Calculated properties

1. Be2(BO3)(OH) (space group P21): r2SCAN+rVV10 net magnetization 0.00 μB per atom
2. cubic magnesium copper antimonide (Mg₄Cu₃Sb₄) (space group P4̄3m): DFT-r2SCAN net magnetization 0.00 μB per atom
3. orthorhombic calcium silicon nitride: r2SCAN+rVV10 net magnetization 0.00 μB per atom
4. monoclinic barium niobium oxide (Ba₅Nb₂O₁₀) (space group C2): DFT-r2SCAN net magnetization 0.00 μB per atom